| Compound | Space group | Theory | Result | experiment |
|---|---|---|---|---|
| MoAlSb | I4mm | DFT (r2SCAN) | ħω_p 1.23 eV; RMS Fermi velocity 3.16 ×10⁵ m/s; electrical resistivity times electron MFP 107 ×10⁻¹⁶ Ω m²; smallest intraband plasma frequency 1.18 eV; largest intraband plasma frequency 1.34 eV; resistivity–mean free path product along the best axis 90.1 ×10⁻¹⁶ Ω m² | - |
| CsAtF2 | R-3m, #166 | DFT (r2SCAN) | average volume per atom 34 Å³/atom | - |
| Ca2RhIr3Sb4 | P-4m2, #115 | hybrid DFT (HSE06) | maximum absolute local magnetic moment on Rh (atomic-sphere integration) 0.40 μB; maximum absolute local magnetic moment on Ir (atomic-sphere integration) 0.24 μB | - |
| YCu10Zn2 | Fmmm, #69 | DFT (r2SCAN) | calculated electronic band gap 0.0 eV | - |
| YAgS2 | Pnma, #62 | DFT (r2SCAN) | electron effective mass m* 0.57 m0 | - |
| tetragonal RbCrF3 perovskite | - | r²SCAN+U | ab-plane effective electron mass 9.7 m0; c-axis electron effective mass 1.3 m0 | - |
| Ta3Nb3Sn2 | Pmm2, #25 | DFT (r2SCAN) | Ta 5d contribution to N(EF) in states per eV per Ta atom 1.27; Nb 4d contribution to N(EF) in states per eV per Nb atom 1.34; Sn 5s contribution to N(EF) in states per eV per Sn atom 0.027; Sn 5p contribution to N(EF) in states per eV per Sn atom 0.24 | - |
| Ta5FeRu4 | P4/mmm | DFT (r2SCAN) | Vzz(Fe) 3.59 ×10²¹ V/m²; η of the EFG at Fe 0.00 | - |
| CoIr | C2/m, #12 | DFT (r2SCAN) | magnetic moment per atom 0.0 μB per atom | - |
| Ag2HgTcF8 | P2/m, #10 | DFT (r2SCAN) | hull distance 15 meV/atom; cohesive energy (E_coh) 3.46 eV/atom; ρ_calc 5.82 g cm⁻³; spin-orbit-corrected formation energy per atom -1.826 eV/atom | - |
| CsCr(CO3)2 | R-3, #148 | r²SCAN+U | calculated electronic band gap 3.2 eV | - |
| CsLiGa2I8 | R-3, #148 | r²SCAN+rVV10 | dNN(Ga–I) 2.55 Å; dNN(Li–I) 3.00 Å; dNN(Cs–I) 4.13 Å | - |
| C28H28N2O8 | P-1, #2 | r²SCAN+rVV10 | N 2p orbital occupancy per atom 2.8; N 2p-band center vs. VBM (occupied states) -3.98 eV | - |
| HfIrSn | P-62m, #189 | DFT (r2SCAN) | λ_dip (reflectance) 740 nm; R at the reflectance dip 44 % | - |
| Y3Cu3Ga8 | Immm, #71 | DFT (r2SCAN) | absorption cross section per particle volume (C_abs/V) for a small sphere immersed in water, 400 to 700 nm 11 μm²/μm³; absorption cross section per particle volume (C_abs/V) for a small sphere immersed in water, 700 to 1350 nm 3.7 μm²/μm³ | - |
| Cs2PbMgBr6 | Fm-3m | r²SCAN+rVV10 | electron effective mass m* 0.37 m0 | - |
| cubic SrRuO3 | Pm-3m | DFT (r2SCAN) | μ0M 0.40 T; spin polarization at the Fermi level -66 % | SrRuO3 (orthorhombic perovskite, Pnma): saturation magnetisation 0.201 T (low-temperature value) |
| LaCuMgS3 | P2_1/m, #11 | DFT (r2SCAN) | average QTAIM charge of La 1.89 e; average QTAIM charge of Cu 0.40 e; average QTAIM charge of Mg 1.71 e; average QTAIM charge of S -1.34 e | - |
| Mn3Co | Cmcm, #63 | DFT (r2SCAN) | DOS at EF 0.46 per eV per atom | - |
| C12H8ClNO5S | P-1, #2 | r²SCAN+rVV10 | average QTAIM charge of C 0.06 e; average QTAIM charge of H 0.11 e; average QTAIM charge of O -0.99 e; average QTAIM charge of N 0.38 e; average QTAIM charge of S 3.25 e; average QTAIM charge of Cl -0.24 e | - |
| La2Ag2Zn3 | C2/m, #12 | DFT (r2SCAN) | absorption cross section per particle volume (C_abs/V) for a small sphere immersed in water, 400 to 700 nm 22 μm²/μm³; absorption cross section per particle volume (C_abs/V) for a small sphere immersed in water, 700 to 1350 nm 4.2 μm²/μm³ | - |
| Mg3Cu5 | P4/mmm, #123 | DFT (r2SCAN) | average QTAIM charge of Mg 1.56 e; average QTAIM charge of Cu -0.94 e | - |
| NbOsTe4 | Pmn2_1, #31 | r²SCAN+rVV10 | DOS at EF 0.38 per eV per atom | - |
| K3GdGe3O8(OH)2 | Pnma | DFT (r2SCAN) | Vzz(Gd) -10.2 ×10²¹ V/m²; η of the EFG at Gd 0.56; Gd quadrupolar coupling constant CQ (absolute value) 315 MHz; highest Gd NQR frequency 165 MHz; Vzz(H) 2.67 ×10²¹ V/m²; η of the EFG at H 0.10 | - |
| La2Zn3In5 | Ibam, #72 | DFT (r2SCAN) | ħω_p (intraband, unscreened) 3.78 eV; lowest unscreened intraband plasma energy over electric-field directions 2.80 eV; position of the lowest plasmon resonance 11.97 eV; localised surface plasmon Q factor (−ε1/ε2) for 633 nm light 0.06; solar energy absorption of an opaque layer 39 %; T_lum (film thickness 10 nm) 16 % | - |
| BaAgAuS2 | Cmme, #67 | r²SCAN shifted to the HSE06 gap | refractive index along the a axis at 589 nm 2.89; real part of the refractive index for E ∥ b at 589 nm 3.18; c-axis refractive index at 589 nm 2.82 | - |
| ScPtZnIn | F-43m, #216 | DFT (r2SCAN) | absorption cross section per particle volume (C_abs/V) for a small sphere immersed in water, 400 to 700 nm 19 μm²/μm³; absorption cross section per particle volume (C_abs/V) for a small sphere immersed in water, 700 to 1350 nm 3.3 μm²/μm³ | - |
| LaYCo2Si4 | Pm, #6 | DFT (r2SCAN) | ħω_p 3.35 eV; RMS Fermi velocity 4.34 ×10⁵ m/s; electrical resistivity times electron MFP 19.9 ×10⁻¹⁶ Ω m²; smallest intraband plasma frequency 2.57 eV; largest intraband plasma frequency 4.05 eV; resistivity–mean free path product along the best axis 14.0 ×10⁻¹⁶ Ω m² | - |
| Y4CPS2 | P2/m, #10 | DFT (r2SCAN) | imaginary part of the interband dielectric function at 0.5 eV 0.74; imaginary part of the interband dielectric function at 0.75 eV 1.1; imaginary part of the interband dielectric function at 1 eV 1.3; imaginary part of the interband dielectric function at 1.25 eV 0.59; imaginary part of the interband dielectric function at 1.5 eV 0.47; imaginary part of the interband dielectric function at 2 eV 4.6 | - |
| Nd2Re3B6 | C2/c, #15 | DFT (r2SCAN) | ħω_p 2.26 eV; RMS Fermi velocity 2.48 ×10⁵ m/s; electrical resistivity times electron MFP 26.3 ×10⁻¹⁶ Ω m²; smallest intraband plasma frequency 1.77 eV; largest intraband plasma frequency 2.78 eV; resistivity–mean free path product along the best axis 18.6 ×10⁻¹⁶ Ω m² | - |
| BaMgSbH | P3m1, #156 | r²SCAN+rVV10 | E_form -0.9 eV/atom | - |
| NbW4 | C2/m, #12 | DFT (r2SCAN) | imaginary part of the interband dielectric function at 3 eV 21; imaginary part of the interband dielectric function at 5 eV 22 | - |